Calculated properties

1. Pt2Nb5Ta3 in Amm2, +2.4% shear deformation between [010] and [100]: DFT-PBEsol minimum optical phonon frequency ω_min at the Γ point (imaginary modes negative) 47.21 1/cm
2. Cu4Ni in I4/m: DFT-r2SCAN minimum optical phonon frequency ω_min at the Γ point (imaginary modes negative) 168.2 1/cm
3. GaY2C in R-3m: DFT-PBEsol minimum optical phonon frequency ω_min at the Γ point (imaginary modes negative) 96.70 1/cm
4. InAg2PdCo in P3m1, under biaxial strain of +0.8% in the (0001) plane: DFT-r2SCAN minimum optical phonon frequency ω_min at the Γ point (imaginary modes negative) 89.34 1/cm
5. Sr2RaSe3 in P-3m1: PET-MAD-S 1.6 (machine-learned potential) minimum optical phonon frequency ω_min at the Γ point (imaginary modes negative) 58.73 1/cm
6. NiPtCa2Ge2 in P-4m2: DFT-PBEsol minimum optical phonon frequency ω_min at the Γ point (imaginary modes negative) 68.12 1/cm
7. Ta2LiNaS4 in P-3m1, under biaxial strain of -1.5% in the (0001) plane: DFT-HSE06 minimum optical phonon frequency ω_min at the Γ point (imaginary modes negative) 45.43 1/cm
8. solid hydrogen peroxide (HO): DFT (LDA) minimum optical phonon frequency ω_min at the Γ point (imaginary modes negative) 128.0 1/cm
9. YHCl2 in P63/mmc: optB88-vdW minimum optical phonon frequency ω_min at the Γ point (imaginary modes negative) 26.44 1/cm
10. Cd4Hg2STe5 in P3m1, +2% biaxial strain in the (0001) plane: Stillinger-Weber (force field) minimum optical phonon frequency ω_min at the Γ point (imaginary modes negative) 23.18 1/cm
11. HgAsAlSeTe3 in P1: DFT-PBEsol minimum optical phonon frequency ω_min at the Γ point (imaginary modes negative) 37.82 1/cm
12. Zn6TiO8 in Fm-3m: PBEsol+U minimum optical phonon frequency ω_min at the Γ point (imaginary modes negative) 66.06 1/cm, orientationally averaged electronic relative permittivity εr,∞ 5.017, n∞ (orientational average) 2.240, optical birefringence (extraordinary minus ordinary) 0.000
13. Al2Se2S in Cm, using the Ga2Se2S cell parameters: MACE-MPA-0+D3(BJ) (machine-learned potential) minimum optical phonon frequency ω_min at the Γ point (imaginary modes negative) 47.28 1/cm
14. Li2Ga in Cmcm, -2% uniaxial strain along [010]: DFT-r2SCAN minimum optical phonon frequency ω_min at the Γ point (imaginary modes negative) 62.54 1/cm
15. B4PAsSb2 in Pmm2: DFT (LDA) minimum optical phonon frequency ω_min at the Γ point (imaginary modes negative) 114.8 1/cm
16. L12 Pd3Fe: DFT-r2SCAN minimum optical phonon frequency ω_min at the Γ point (imaginary modes negative) 130.7 1/cm
17. PdRb2O2 in Cmc21: DFT-PBEsol minimum optical phonon frequency ω_min at the Γ point (imaginary modes negative) 18.66 1/cm
18. ω-columbium in P6/mmm, +3% axial strain along [1-100] at fixed cross-section: PET-OMAD-S (machine-learned potential) minimum optical phonon frequency ω_min at the Γ point (imaginary modes negative) -168.6 1/cm
19. CIN in R3m: PET-MAD-S 1.6+D3(BJ) (machine-learned potential) minimum optical phonon frequency ω_min at the Γ point (imaginary modes negative) 122.0 1/cm
20. MnPtNi4 in Cmmm, +0.75% uniaxial strain along [100]: SevenNet-l3i5 (machine-learned potential) minimum optical phonon frequency ω_min at the Γ point (imaginary modes negative) 116.6 1/cm
21. NbRb2O3F in I4mm: SevenNet-0 (machine-learned potential) minimum optical phonon frequency ω_min at the Γ point (imaginary modes negative) -113.5 1/cm
22. layered lithium niobite, under biaxial strain of -2% in the (10-10) plane: SOGGA minimum optical phonon frequency ω_min at the Γ point (imaginary modes negative) 81.07 1/cm, orientationally averaged electronic relative permittivity εr,∞ 8.627, n∞ (orientational average) 2.937
23. RhPdCuAl in F-43m, at 12 GPa: DFT-PBEsol minimum optical phonon frequency ω_min at the Γ point (imaginary modes negative) 200.5 1/cm
24. GaAlS3 in Cc, +1.5% uniaxial strain along [001], other dimensions held: DFT-PBEsol minimum optical phonon frequency ω_min at the Γ point (imaginary modes negative) 73.59 1/cm, orientationally averaged electronic relative permittivity εr,∞ 5.626, n∞ (orientational average) 2.372